DFT results

We ran GGA-PBEsol on the band of the umbrella of CH3 bonded to N (4 modes per cell) at the reacting site after the step Hf(NEtMe)4 → Hf(NEtMe)3* + NEtMe* on bare Si(100), with buckled dimers (p(2×2)) (1.2 nm² cell) (remark: not checked against measurements; the product may have lower forms) and found that its surface-normal component of the infrared intensity per cell is 1.9 km/mol.
When the band of the O-H stretch of weakly hydrogen-bonded OH bonded to Si (one mode per cell) at the reacting site before the step Zn-O-H* + Hf(NMe2)4 → Zn-O-Hf(NMe2)3* + HNMe2 (earlier: ZnMe2 binds at O-H and loses Me as CH4, then H2O replaces the grafted group's Me with OH, releasing CH4) on α-cristobalite SiO2(101) slab bearing 4.9 single silanols (≡Si-OH) per square nanometer of surface (in-plane cell area of 1.6 nm²) is calculated with r2SCAN+rVV10 (remark: not checked against measurements), the surface-normal component of the infrared intensity per cell is 18 km/mol.
When the band of the in-plane vibration of H bonded to three Mo (mixed with the up-and-down vibration of H bonded to three Mo; the higher in wavenumber of 2 such; one mode per cell) at the reacting site after the step NH3 → NH2* + H* (NH3 dissociates at a bond to H) on O-covered Mo(110) (2×1, 0.5 ML, threefold hollows) (in-plane cell area of 1.1 nm²) is calculated with r2SCAN+rVV10 (remark: not checked against measurements; the product may have lower forms), the surface-normal component of the infrared intensity per cell is 1.1 km/mol.
When the band of the O-H stretch of OH bonded to Ga and In (one mode per cell) at the reacting site before the step O-H* + SiH3(NiPr2) → O-SiH3* + HNiPr2 on amorphous InGaZnO4 with 6.9 OH per nm² (1.2 nm² cell) is calculated with GGA-PBEsol (remark: not checked against measurements; one small patch, and a learned potential made the glass; rough, from few k-points), the IR intensity per cell summed over both in-plane directions is 37 km/mol.
We ran GGA-PBEsol on the band of the antisymmetric N-H stretch of weakly hydrogen-bonded NH2 bonded to Hf and Si (one mode per cell) at the reacting site after the step N-H* + HfBr4 → N-HfBr3* + HBr on β-Si3N4(0001) with 6.0 NH2/nm² and 6.0 NH/nm² (in-plane cell area of 1.5 nm²) (remark: not checked against measurements; the product may have lower forms; rough, from few k-points) and found that its IR intensity per cell summed over both in-plane directions is 140 km/mol.